First-principles data

PBE run on Al2CuTi3 (space group P2/m) finished: density of states within about 0.2 eV of the Fermi energy = 1.018 states/eV per atom, spin polarisation near the Fermi level = -8.42 %, largest single-site spin moment (m_max) = 0.299 Bohr magnetons